Simulation summary

Crystal & System & Method & Remark & Greatest out-of-plane protrusion of the film's O atoms past its interfacial cation layer [Å] \\
\hline
ferroelectric Pca2_1 Hf0.5Zr0.5O2(001) film sandwiched between W(110) electrodes under short-circuit conditions & 8 cation planes thick, ordered alloy, bcc W strained to fit the film, abrupt single-domain model, polarization counted from cubic fluorite, with 1/2 O removed and 1/2 F added for each outermost cation at its top interface, polarized toward the top interface, at the interface that the polarization points toward & r²SCAN+rVV10 & not checked against measurements & 0.44 \\